First-principles data

Calculations on the reaction [C2H3O2]* + HfCl4 → Cl* + [C2H3O2]HfCl3 at a full inhibitor layer of acetic acid (bound by AcOH + OH* → C2H3O2* + H2O; 3.4 per nm²) on amorphous SiO2 with 4.1 OH per nm² (1.45 nm² cell, gas at 10 Pa) with transition-state theory on r²SCAN+rVV10 (remark: not checked against measurements; an unconfirmed saddle; one patch of a glass that a learned potential made; the separated products may be too high; the slab has a lower form; with estimated vibrations) yield a log10 of the net rate per site in s⁻¹, ignoring competing reactions (150 °C) of -1.7, a log10 of the net rate per site in s⁻¹, ignoring competing reactions (250 °C) of 0.4 and a log10 of the net rate per site in s⁻¹, ignoring competing reactions (350 °C) of 0.3.
With LAK on r²SCAN geometries, we obtain for a Zn atom (bonded to 5 O at 2.00 to 2.30 Å) in a-InZnO (In:Zn = 1:2) (defect-free, quenched sample 2) (remark: such values missed their lab check; a learned potential made the glass) a quadrupole coupling C_Q of ⁶⁷Zn of 17.2 MHz.
Calculations on ZnCl2 adsorbed on amorphous InGaZnO4 with 6.9 OH per nm² (coverage 0.86 per nm², intact) with ωB97M-V//r²SCAN+rVV10 (remark: not checked against measurements; one small patch, and a learned potential made the glass; the surface is metastable, as it has a lower form; a bond of the surface opens) yield an adsorption energy (negative if bound) of -2.13 eV.
With r²SCAN+rVV10, we obtain for lanthanum- and gallium-doped Pca2_1 Hf0.5Zr0.5O2 with the two dopants on 3.12% and 3.12% of the cation sites respectively and 1.56% of the O sites vacant for charge compensation (stress-free, one quasi-random Hf15Zr15LaGaO63 cell, uniform polarization reversal with oxygen crossing the cation planes, through Pbcm) a mean travel of the anions relative to the cations of 0.699 Å and an effective charge of an anion over its travel of -2.03 e.
With scalar-relativistic ωB97M-V, we obtain for the K + Ta system (two neutral atoms in free space) (lowest electronic state found, classical scattering by the repulsive part of the potential, by centre-of-mass energy) (remark: not checked against measurements) a momentum-transfer cross section (at 100 eV) of 4.35 Å², a momentum-transfer cross section (at 300 eV) of 2.65 Å², a momentum-transfer cross section (at 1000 eV) of 1.42 Å² and a momentum-transfer cross section (at 3000 eV) of 0.737 Å².
With DFT-HSE06, we obtain for diffusion of La-site Sn via La vacancies in hexagonal lanthanum(III) oxide in #164 (path: the lowest for long-range travel within one plane, charge -2) (remark: not checked against measurements) a migration barrier of 1.39 eV.
With HSE06 on r²SCAN geometries, we obtain for a Ga atom (bonded to 4 O at 1.80 to 1.93 Å) in a-InGaZnO (In:Ga:Zn = 1:3:2) (defect-free, quenched sample 2) (remark: such values missed their lab check; a learned potential made the glass) a quadrupole coupling C_Q of ⁷¹Ga of 28.3 MHz.
Calculations on the gas-phase dissociative electron attachment e⁻ + SiMe2(NH2) → SiMe2 + NH2⁻ with CCSD(T)//ωB97X-D3(BJ) (remark: not checked against measurements) yield a thermochemical threshold energy at 0 K of 2.67 eV.
Calculations on zinc blende Al0.75Sc0.25N with La on 2.08% of the cation sites (stress-free, one quasi-random Al35Sc12LaN48 cell) with HSE06 on r²SCAN+rVV10 geometries (remark: not checked against measurements) yield a highest filled level relative to the wurtzite phase's (aligned at the anions) of 0.24 eV and a lowest empty level relative to the wurtzite phase's (aligned at the anions) of -0.61 eV.
With transition-state theory on optB88-vdW//r²SCAN+rVV10, we obtain for HfCl4 adsorbed on a full inhibitor layer of benzaldehyde (bound by benzaldehyde → C7H5O* + ½ H2; 2.0 per nm²) on clean (110) facet of W (1.48 nm² cell) (remark: not checked against measurements; the inhibitors move aside, over an unknown barrier; with estimated vibrations) a Arrhenius activation energy of molecular desorption (250 °C) of 1.24 eV, a log10 of the rate constant of molecular desorption in s⁻¹ (150 °C) of 3.5, a log10 of the rate constant of molecular desorption in s⁻¹ (250 °C) of 6.4 and a log10 of the rate constant of molecular desorption in s⁻¹ (350 °C) of 8.3.
With r²SCAN-D4//ωB97X-D3(BJ), we obtain for gaseous WO2I⁻ (singlet, anion of: iododioxotungsten) an electronic energy of the triplet relative to the singlet of 0.20 eV.
With r²SCAN+rVV10, we obtain for a free-standing (100) film of 8 cation layers cut from polar orthorhombic (Pca21) Hf0.5Zr0.5O2 (polar axis c, Hf and Zr in alternate planes, with 2 × (O replaced by 2 F) on each face per 26 Å² cell) (remark: not checked against measurements) a mean bond length in cation layer 1 (counted from the polarization's positive face) of 2.090 Å, a mean bond length in cation layer 2 (counted from the polarization's positive face) of 2.142 Å, a mean bond length in cation layer 3 (counted from the polarization's positive face) of 2.140 Å, a mean bond length in cation layer 4 (counted from the polarization's positive face) of 2.140 Å, a mean bond length in cation layer 5 (counted from the polarization's positive face) of 2.140 Å and a mean bond length in cation layer 6 (counted from the polarization's positive face) of 2.140 Å.
Calculations on the B–P complex (B_Si–P_Si) in beta-silicon nitride (charge -1, spin 1/2, about C1 symmetry, nucleus: Si with 4 N at 1.72 to 1.74 Å, 3.15 Å from the atom with the most spin) with DFT-HSE06 (remark: this charge is never the stable one) yield a net spin on the atom (in its Voronoi cell) of 0.027 electrons, a net s spin on the atom (in its PAW sphere) of 0.009 electrons, a net p spin on the atom (in its PAW sphere) of 0.013 electrons and a net d spin on the atom (in its PAW sphere) of 0.002 electrons.
Calculations on an unsupported 5-cation-layer ZrO2 (211) slab cleaved from the antipolar Pbca phase (indexed on a 10.1 × 5.3 × 5.1 Å cell, with 8 H2O taken up on each face per 91 Å² cell) with r²SCAN+rVV10 (remark: not checked against measurements) yield a spacing between cation layers 1 and 2 (counted from the surface, mean of both faces) of 2.952 Å and a spacing between cation layers 2 and 3 (counted from the surface, mean of both faces) of 2.962 Å.
Calculations on a Ga vacancy plus added H near the amorphous SiO2/amorphous InGaZnO4 interface (2.6 Å into the amorphous InGaZnO4 from interface 1) with DFT-HSE06 (remark: one site in one model; this method missed its lab check) yield an isotropic O-17 hyperfine coupling of the atom with the most spin (charge state +3) of -41.6 MHz.
With HSE06 (relaxed in HSE06), we obtain for Cl on O's site in amorphous In-Ga-Zn oxide (In:Ga:Zn = 1:2:1) (at an O site originally bonded to Ga at 1.85 Å, Zn at 1.94 Å, In at 2.27 Å) (remark: a learned potential made the glass; not checked against measurements; one site in one model) a transition level below conduction band (+1/-1) of -0.66 eV.